Compound & Case & Theory & Remark & Adsorption energy E$_{ads}$ (negative = exothermic) [eV] \\
\hline
NMe3 adsorbed on amorphous SiO2 with 2.1 OSiMe3 and 2.1 OH per nm² & molecular adsorbate, areal density 0.69 nm⁻² & RPBE-D3//r²SCAN+rVV10 & not checked against measurements; one small patch, and a learned potential made the glass; the surface is metastable, as it has a lower form & -0.39 \\